First-principles data

According to PBE, orthorhombic AlInAsSb [Pmm2] (-3% biaxial strain in the (100) plane) has a longest distance from As to its first shell of neighbours of 2.638 Å and a strain normal to the (100) plane of 2.227 %.

At the PBEsol level, a sheet of In2SeS (+1% uniaxial strain in its plane, at right angles to a shortest lattice vector) shows an energy relative to the unstrained cell of 0.544 meV/atom and a uniaxial stress, positive in tension of 0.522 N/m.

At the LDA level, monoclinic CuNi [C2/m] (+2.4% uniaxial strain along [010], other dimensions held) shows a mean distance to the nearest neighbour of 2.424 Å, a shortest distance from Ni to its first shell of neighbours of 2.423 Å and a longest distance from Ni to its first shell of neighbours of 2.513 Å.

According to SevenNet-0 (machine-learned potential), hexagonal diamond silicon (+2.4% biaxial strain in the (0001) plane) has an energy relative to the unstrained cell of 12.77 meV/atom and a mean in-plane stress, positive in tension of 3.978 GPa.